When PbO (P63mc) is calculated with HSE06 (remark: doubtful: it includes the strain energy of another functional's geometry), the formation energy is -0.8 eV atom⁻¹. Experiment gives PbO (phase not stated) a formation enthalpy of -217.32 kJ/mol (298.15 K).

We ran HSE06 on HfTi2PdNi3P4 (Pm) and found that its cell volume per atom is 14 Å^3/atom.